Computed values

According to SOGGA, K3MoNaO8W [P3m1] (+0.5% [11-20] uniaxial strain) has a strain energy of 0.010 meV per atom and a uniaxial stress σ (positive in tension) of 0.223 GPa.
At the PET-OMat-S (machine-learned potential) level, CoKSe2 [R3m] shows a volume of 21.8 A^3/atom.
At the optB86b-vdW level, Rh2In2Sn [P-3m1] (-3% biaxial strain in the (0001) plane) shows a mean density of states in a window of roughly ±0.2 eV centred on EF of 0.419 states/eV per atom and an average in-plane stress (σxx + σyy)/2 (tensile > 0) of -5.661 GPa.
At the hybrid DFT (HSE06) level, Ba4SSe3 [P4/mmm] shows a ρ of 4.767 g/cm³, an avg. NN distance rNN of 3.258 Å, a unit-cell parameter a of 4.655 Å, a unit-cell edge length c of 13.16 Å and an average Ba-site bond length (6 nearest neighbors) of 3.291 Å.
According to optPBE-vdW, Ag2GeHgSe3Te [Cm] has an enthalpy of formation of -0.13 eV atom⁻¹.
At the GFN1-xTB (tight binding) level, Al8As3P4Sb [P3m1] shows an elastic tensor component C44 of 12.23 GPa, a Poisson's ratio (Hill) of 0.379, a calculated Vickers hardness (empirical relation) of 2.749 GPa, a longitudinal wave velocity of the polycrystalline aggregate of 5.347 km/s, an aggregate shear-wave velocity VS of 2.364 km/s and a ΘD (elastic) of 284.1 K.
According to hybrid DFT (HSE06), C4Cs2KPt2Rb [Cm] (ε_biax = -1% in the (010) plane) (remark: without LO-TO splitting) has a top zone-centre optical mode of 1920 cm-1.
According to DFT (r2SCAN), AuIrS2 [R-3m] has an electron band mass of 0.38 mₑ.
According to DFT (r2SCAN), Cu2InBTe3Se [P1] has an orientationally averaged effective hole mass (harmonic average) of 0.224 mₑ, a largest normal-mode wavenumber at the simulation cell's Brillouin-zone center of 491.6 cm-1 and an enthalpy of mixing ΔH_mix from the I-4 end members Cu2InBSe4 and Cu2InBTe4 of 12.57 meV per atom.
At the EAM (force field) level, AgPd3Pt5 [Imm2] shows an aggregate shear-wave velocity VS of 1.905 km/s and a ΘD (elastic) of 260.6 K.
At the hybrid DFT (HSE06) level, C2CuK [P4/mmm] shows an enthalpy of formation of 0.23 eV atom⁻¹.
At the DFT (r2SCAN) level, CdO5SiSn [C2/c] (-1.6% [001] uniaxial strain) shows a volume of 12.1 A^3/atom.